HSE06 ΔSCF gives a C atom (bonded to 4 Si at 1.87 to 1.90 Å; 2.4 Å from the defect's centre; 3.3 Å into the 4H-SiC from the interface at the C face (000-1) of 4H-SiC) at interstitial H (charge 0; spin moment 1 μB; 2.1 Å into the 4H-SiC from the interface at the C face (000-1) of 4H-SiC) in a stack of nitrided SiO2 on the polar faces of 4H-SiC (remark: atoms' shifts narrowly missed their lab check; one small model of the interface; the mean of any spin-split line) a defect-induced shift in the C 1s binding energy of the same atom of -0.20 eV. PBEsol ΔSCF on r2SCAN+rVV10 geometries predicts that a Hf atom (in C6H17HfN3; bonded to 3 N, and to 2 N of the surface) of reacted Hf(NMe2)4 (split into C6H17HfN3 (on N and Si), H (on N) and C2H6N (on Si)) on pristine (10-10) facet of β-phase Si3N4 (adsorbed at a surface density of 0.76 × 10¹⁴ per cm²) (remark: its lab check passed, but had no case like this; its calibration, in a metal, may not carry over; other products may be lower; less sure, as electrons probably drifted into a level that the hole pulls down; less sure for a transition metal in a compound) has a BE(Hf 4f7/2) relative to E_vac of the surface prior to adsorption (single-line experimental calibration) of 21.74 eV. HSE06//r2SCAN+rVV10 gives the removal of one surface atom as SiI3(g) on 4H-SiC(000-1), with one H on each top C atom, after replacing 12.2 H per nm² by I (0.98 nm² cell) (remark: not checked against measurements; a rebuilt layer, which a real surface needn't reach; an upper bound; on the hexagonally stacked one of this polytype's two terraces) a ΔE_removal at the most favorable site found, with any ligands drawn from the surface of 3.22 eV. PBEsol ΔSCF on r2SCAN+rVV10 geometries gives a surface Hf atom (bonded to 5 O and F, and to F of the adsorbate; 3.2 Å below the adsorbate-free surface's top heavy atom) beside reacted F2 (split into 2 × F (on Hf)) on amorphous HfO2 bearing 6.7 fluorine atoms per square nanometer (adsorbed at a surface density of 0.84 × 10¹⁴ per cm²) (remark: its lab check passed, but had no case like this; one small patch, and a learned potential made the glass; the surface is metastable, as it has a lower form; other products may be lower; less sure for a transition metal in a compound) a Hf 4f7/2 chemical shift referenced to the substrate's own Hf 4f7/2 line of 0.32 eV.